Computed values

r2SCAN and r2SCAN+rVV10 gives orthorhombic K2AgAs in Cmcm, orthorhombic a static permittivity of 10.3. r2SCAN+U+rVV10 predicts that MoF5 in Pbcm has a mean on site force constant (Mo) of 783 N/m and a mean on site force constant (F) of 177 N/m. r2SCAN meta-GGA gives monoclinic AgAsO4 in C2/c, monoclinic (absolute temperature 300 K) a frequency below which heat is carried in 100 nm grains (50%) of 76 cm-1 and a frequency below which heat is carried in 100 nm grains (90%) of 214 cm-1. r2SCAN meta-GGA gives triclinic Ag2InAsS4 in P1, triclinic (remark: signs depend on the cell's orientation) a piezoelectric strain coefficient (d21) of 1.3 pC/N, a piezoelectric strain coefficient (d22) of 12.3 pC/N, a piezoelectric strain coefficient (d23) of 0.3 pC/N, a piezoelectric strain coefficient (d24) of -21.1 pC/N, a piezoelectric strain coefficient (d25) of -3.2 pC/N and a piezoelectric strain coefficient (d26) of -5.0 pC/N. r2SCAN + SOC gives La3BiO3 in C2/m (remark: The undoped crystal's own electrons and holes change the coefficient by 10 μV/K or more up to 10¹⁸ per cm³ at 600 K and up to 10¹⁹ at 900 K, and the second set's often at heavier doping and lower temperature too. Those values hang on the gap, and on giving electrons and holes the same relaxation time. r2SCAN usually makes a gap too narrow. HSE06 gives these bands a gap of 0.89 eV) a undoped conductivity over relaxation time (best conducting, 600 K) of 0.054 ×10¹⁸ per Ω m s, a undoped conductivity over relaxation time (best conducting, 900 K) of 0.97 ×10¹⁸ per Ω m s, a undoped conductivity over relaxation time (second, 600 K) of 0.0067 ×10¹⁸ per Ω m s, a undoped conductivity over relaxation time (second, 900 K) of 0.085 ×10¹⁸ per Ω m s, a undoped conductivity over relaxation time (third, 600 K) of 0.0047 ×10¹⁸ per Ω m s and a undoped conductivity over relaxation time (third, 900 K) of 0.064 ×10¹⁸ per Ω m s. r2SCAN meta-GGA predicts that CuAu-I GaAlAs2 has a highest phonon frequency of 394 cm-1, a highest longitudinal phonon frequency at gamma of 394 cm-1, a mean phonon frequency of 211 cm-1, a Debye temperature of the mean phonon frequency of 405 K, a widest phonon gap of 56 cm-1 and a zero point energy of 39.2 meV/atom. r2SCAN meta-GGA gives tetragonal SrGeN2 in I-42d, tetragonal (remark: signs depend on the cell's orientation) an electrons' part of the Pockels coefficient (r63) of -1.50 pm/V and an electrons' part of the Pockels coefficient (r41) of -1.65 pm/V. r2SCAN + SOC predicts that electrons in CuSc5S8 in F-43m (remark: The undoped crystal's own electrons and holes change the coefficient by 10 μV/K or more up to 10¹⁸ per cm³ at 900 K, and the second set's often at heavier doping and lower temperature too. Those values hang on the gap, and on giving electrons and holes the same relaxation time. r2SCAN usually makes a gap too narrow. HSE06 gives these bands a gap of 2.09 eV) has a Seebeck coefficient at 600 K (doping 1e+18 per cm³) of -652 μV/K, a Seebeck coefficient at 600 K (doping 1e+19 per cm³) of -454 μV/K, a Seebeck coefficient at 600 K (doping 1e+20 per cm³) of -260 μV/K and a Seebeck coefficient at 600 K (doping 1e+21 per cm³) of -98 μV/K.